{"compound": "ferroelectric orthorhombic HfO2", "system": "La_Hf-Si_Hf", "method": "HSE06 hybrid DFT", "net spin moment at charge 0 [Bohr magnetons]": 1, "net spin moment at charge -1 [Bohr magnetons]": 0}